DFT results

formula & space group & case & theory & result \\
\hline
CoPt₄Ni & P4/mmm & +2.25% [100] uniaxial strain, lateral dimensions fixed & DFT (r2SCAN) & density of states within about 0.2 eV of the Fermi energy 0.800 states/eV per atom; spin polarisation in the vicinity of the Fermi level -54.04 %; highest spin magnetic moment among all atomic sites 2.256 μB; E_strain 9.047 meV atom⁻¹; uniaxial normal stress (compression negative) 8.680 GPa \\
D022 VNi₃ & I4/mmm & +1.6% [001] uniaxial strain, lateral dimensions fixed & hybrid DFT (HSE06) & density of states within about 0.2 eV of the Fermi energy 0.367 states/eV per atom; mean Fermi velocity ⟨v_F⟩ 4.483 10⁵ m/s; E_strain 2.928 meV atom⁻¹; uniaxial normal stress (compression negative) 5.424 GPa \\
WNb₂ & P1̄ & fixed WMo₂ cell & DFT (r2SCAN) & density of states within about 0.2 eV of the Fermi energy 0.797 states/eV per atom \\
WVGeSi₃ & Amm2 & - & hybrid DFT (HSE06) & density of states within about 0.2 eV of the Fermi energy 0.260 states/eV per atom \\